{"formula": "amorphous InGaZnO₄ generated with a cooling rate of 3 K/ps", "case": "O atom (bonded to 1 In, 2 Ga and 1 Zn; 2.99 Å from the defect) at an O vacancy with one H 2.9 Å away (charge -1; as H on metal; the missing O was bonded to 3 In; the metals nearest to the vacant site are In at 1.9 Å, In at 1.9 Å, In at 2.0 Å, Zn at 2.9 Å and Ga at 3.5 Å)", "xc": "LAK on r2SCAN geometries", "remark": "such values missed their lab check; a learned potential made the glass; metals trap two of the electrons, and in HSE06 such forms are almost never as stable as charge +1; includes a lasting rearrangement of the glass", "quadrupole coupling C_Q of ¹⁷O [MHz]": -2.06}
{"formula": "In-Ga-O in the amorphous phase (In:Ga at. ratio 1:2)", "case": "O atom (bonded to 3 Ga at 1.86 to 1.92 Å), defect-free, quenched sample 5", "xc": "LAK on r2SCAN geometries", "remark": "such values missed their lab check; a learned potential made the glass", "quadrupole coupling C_Q of ¹⁷O [MHz]": 6.23}
{"formula": "In-Zn-O in the amorphous phase (In:Zn at. ratio 2:1)", "case": "O atom (bonded to 4 In; 2.43 Å from the defect) at interstitial H (charge -1; as a hydroxyl; nearest metals Zn at 2.5 Å, In at 2.6 Å, In at 2.6 Å, Zn at 2.7 Å and In at 2.9 Å)", "xc": "LAK on r2SCAN geometries", "remark": "such values missed their lab check; a learned potential made the glass; it may ionize in a larger cell; metals trap two of the electrons, and in HSE06 such forms are almost never as stable as charge +1; includes a lasting rearrangement of the glass; the sign means little, as η is near 1", "quadrupole coupling C_Q of ¹⁷O [MHz]": -1.64}
{"formula": "amorphous In-Ga-Zn oxide (In:Ga:Zn = 2:3:1)", "case": "O atom (bonded to 1 In and 2 Ga; 2.71 Å from the defect) at interstitial H (charge +1; as a hydroxyl; nearest metals Ga at 2.4 Å, Ga at 2.5 Å, Ga at 2.9 Å, Ga at 2.9 Å and In at 3.4 Å)", "xc": "LAK on r2SCAN geometries", "remark": "such values missed their lab check; a learned potential made the glass", "quadrupole coupling C_Q of ¹⁷O [MHz]": 4.46}